First-principles data

[HSE06 on r²SCAN geometries] a-InGaO (In:Ga = 1:1), O atom (bonded to 3 In and 1 Ga; 3.18 Å from the defect) at an O vacancy holding two H (charge 0; as two H on metals; the missing O was bonded to 2 In and 2 Ga; nearest metals Ga at 2.2 Å, Ga at 2.2 Å, In at 2.3 Å, In at 2.8 Å and In at 3.4 Å) (remark: such values missed their lab check; a learned potential made the glass): quadrupole coupling C_Q of ¹⁷O = 3.45 MHz
[LAK on r²SCAN geometries] amorphous Ga-Zn oxide (Ga:Zn = 2:1), O atom (bonded to 2 Ga and 1 Zn; 2.88 Å from the defect) at an O vacancy (charge +2; the missing O was bonded to 3 Ga; nearest metals Ga at 1.7 Å, Ga at 1.9 Å, Ga at 2.5 Å, Ga at 3.3 Å and Zn at 3.3 Å) (remark: such values missed their lab check; a learned potential made the glass; includes a lasting rearrangement of the glass): quadrupole coupling C_Q of ¹⁷O = 4.33 MHz
[DFT-r2SCAN] amorphous indium gallium zinc oxide with an atomic ratio of In:Ga:Zn = 5:1:3, O atom (bonded to 4 In; 3.27 Å from the defect) at interstitial H (charge -1; as H on metal; nearest metals Zn at 1.7 Å, Zn at 1.9 Å, In at 2.3 Å, Ga at 2.4 Å and Zn at 3.1 Å) (remark: such values missed their lab check; a learned potential made the glass; usually not the lowest form at this charge): quadrupole coupling C_Q of ¹⁷O = 2.40 MHz, field-gradient asymmetry η = 0.33
[DFT-r2SCAN] amorphous indium gallium zinc oxide with an atomic ratio of In:Ga:Zn = 1:1:2, O atom (bonded to 1 Ga and 3 Zn at 1.88 to 2.14 Å), defect-free, quenched sample 7 (remark: such values missed their lab check; a learned potential made the glass): quadrupole coupling C_Q of ¹⁷O = -3.16 MHz, field-gradient asymmetry η = 0.66
[LAK on r²SCAN geometries] amorphous In-Ga-Zn oxide (In:Ga:Zn = 1:3:6), O atom (bonded to 1 Ga and 2 Zn; to 1 In, 1 Ga and 2 Zn without the defect; 1.82 Å from the defect) at interstitial H (charge -1; as a hydroxyl; nearest metals Zn at 2.6 Å, Zn at 2.6 Å, Zn at 2.6 Å, Ga at 2.7 Å and Zn at 2.7 Å) (remark: such values missed their lab check; a learned potential made the glass; metals trap two of the electrons, and in HSE06 such forms are almost never as stable as charge +1; includes a lasting rearrangement of the glass): quadrupole coupling C_Q of ¹⁷O = 4.31 MHz
[DFT-r2SCAN] amorphous In-Ga-Zn oxide (In:Ga:Zn = 2:1:3), O atom (bonded to 2 Ga and 1 Zn at 1.81 to 1.99 Å), defect-free, quenched sample 3 (remark: such values missed their lab check; a learned potential made the glass): quadrupole coupling C_Q of ¹⁷O = 4.95 MHz, field-gradient asymmetry η = 0.48
[LAK on r²SCAN geometries] a-GaZnO (Ga:Zn = 5:1), O atom (bonded to 3 Ga; 2.91 Å from the defect) at an O vacancy (charge +2; the missing O was bonded to 3 Ga; nearest metals Ga at 2.2 Å, Ga at 2.3 Å, Ga at 2.4 Å, Ga at 2.9 Å and Ga at 3.3 Å) (remark: such values missed their lab check; a learned potential made the glass): quadrupole coupling C_Q of ¹⁷O = 5.91 MHz
[HSE06 on r²SCAN geometries] amorphous indium gallium zinc oxide with an atomic ratio of In:Ga:Zn = 2:3:1, O atom (bonded to 3 In and 1 Zn; 2.74 Å from the defect) at an O vacancy (charge +2; the missing O was bonded to 3 In and 1 Ga; nearest metals In at 2.4 Å, In at 2.4 Å, In at 2.5 Å, Ga at 2.6 Å and Ga at 2.6 Å) (remark: such values missed their lab check; a learned potential made the glass; includes a lasting rearrangement of the glass; the sign means little, as η is near 1): quadrupole coupling C_Q of ¹⁷O = -2.73 MHz